Simulation summary

formula & space group & system & theory & remark & result \\
\hline
amorphous SiO2 with 4.1 OH per nm² & - & reaction O-H* + Hf(NO3)4 → O-Hf(NO3)3* + HNO3 at a full inhibitor layer of (dimethylamino)trimethylsilane (bound by SiMe3(NMe2) + H* → SiC3H9* + C2H7N; 2.8 per nm²), less one molecule per cell,, 1.45 nm² cell, gas at 10 Pa & transition-state theory on optB88-vdW//r²SCAN+rVV10 & not checked against measurements; one patch of a glass that a learned potential made; the slab has a lower form; with estimated vibrations & Arrhenius activation energy of the reaction from the adsorbed state (250 °C) 0.31 eV; log10 of the rate constant of the reaction from the adsorbed state in s⁻¹ (250 °C) 10.1; log10 of the reverse rate constant in s⁻¹ (250 °C) 12.4; Arrhenius activation energy of desorption of the gaseous product (250 °C) 0.79 eV; log10 of the rate constant of desorption of the gaseous product in s⁻¹ (250 °C) 10.4; log10 of the reaction probability per collision (250 °C) -1.3 \\
amorphous InGaZnO$_4$ (a-InGaZnO$_4$) & - & O atom (bonded to 2 In and 2 Ga at 1.87 to 2.38 Å), defect-free quenched configuration #8 & r²SCAN with semicore states & such values missed their lab check; a learned potential made the glass; the sign means little, as η is near 1 & quadrupole coupling C_Q of ¹⁷O 1.77 MHz \\
LaIrP & I41md & r2SCAN structure & PBEsol + Boltzmann transport with a constant mean free path & the same calculation in r2SCAN missed its lab check; a component's sign depends on the scattering that is assumed & ordinary weak-field Hall coefficient at 295 K (negative if electron-like) (field along a) 2.48 ×10⁻¹⁰ m³/C; ordinary weak-field Hall coefficient at 295 K (negative if electron-like) (field along c) 1.02 ×10⁻¹⁰ m³/C; ordinary weak-field Hall coefficient at 295 K (negative if electron-like) (averaged over directions) 1.99 ×10⁻¹⁰ m³/C \\
a-Si$_3$N$_4$ surface bearing 4.3 NH$_2$ groups and 4.3 NH groups per nm² & - & reaction [C2F3O2]* + MoCl5 → Cl* + [C2F3O2]MoCl4 at a full inhibitor layer of CF3COOH (bound by CF3COOH + NH2* → C2O2F3* + NH3; 3.4 per nm²), supercell area 1.16 nm², p$_{gas}$ = 10 Pa & transition-state theory on r²SCAN+rVV10 & not checked against measurements; its edge-sharing tetrahedra may be unusually reactive; one patch of a glass that a learned potential made; the slab has a lower form; with estimated vibrations & log10 of the net rate per site in s⁻¹, ignoring competing reactions (250 °C) -15.9; log10 of the net rate per site in s⁻¹, ignoring competing reactions (400 °C) -12.8; log10 of the net rate per site in s⁻¹, ignoring competing reactions (550 °C) -10.8 \\
amorphous ZrSiO4 & - & reaction Si-O + H2O → Si-OH + H-O of one molecule with one Si-O bond, at one 1.62 Å bond picked for a low product, with the attacked Si bonded to 4 O, and the leaving O to 1 Si and 2 Zr at angles of 90° and 171° to the bond & PBE0-D3(BJ) on r²SCAN+rVV10 geometries & a learned potential made the glass; the attacked bond doesn't fully break; a higher saddle may lie on the way & calculated gap of the cell at Γ (at the transition state) 6.24 eV \\
rutile (TiO$_2$) & - & O vacancy neighboring Al on the Ti site, charge +2, spin 1/2, about C1 symmetry, nucleus: O with 1 Al at 1.92 Å and 2 Ti at 2.18 to 2.20 Å, with the most spin & PBEsol on HSE06 geometries & - & isotropic ¹⁷O hyperfine coupling a -24.8 MHz; axial ¹⁷O hyperfine coupling b (A∥ = a + 2b) -87.4 MHz; quadrupole coupling eQVzz/h of ¹⁷O -7.76 MHz; net spin on the atom (in its Voronoi cell) 0.599 electrons \\
isolated Co_ad on Ru(0001) (biaxial tension, ε = 1.5%) & - & - & transition-state theory on r²SCAN+rVV10 & not checked against measurements & rate per path of hopping in the easiest direction (25 °C) 3.3e+08 s⁻¹; rate per path of hopping in the easiest direction (100 °C) 2.1e+09 s⁻¹; rate per path of hopping in the easiest direction (250 °C) 1.7e+10 s⁻¹; rate per path of hopping in the easiest direction (400 °C) 5.4e+10 s⁻¹ \\
formation of rearranged OAc⁺ from Cu(OAc) by electron impact in the gas phase (other products: Cu + 2e⁻) & - & - & CCSD(T)//ωB97X-D3(BJ) & not checked against measurements & thermochemical threshold energy at 0 K 11.34 eV \\